First-principles data

InP (space group F-43m), ordered alloy with Cd on 1 of 8 In sites, neutral In7CdP8 cell of symmetry F-43m, in tension along [111], other stresses relaxed by r2SCAN => d(In–P) of the most stretched bond at tensile strain ε = 0% 2.567 Å, d(In–P) of the most stretched bond at tensile strain ε = 1% 2.576 Å, d(In–P) of the most stretched bond at tensile strain ε = 2.5% 2.592 Å, d(In–P) of the most stretched bond at tensile strain ε = 5% 2.625 Å, d(In–P) of the most stretched bond at tensile strain ε = 7.5% 2.666 Å, d(In–P) of the most stretched bond at tensile strain ε = 10% 2.719 Å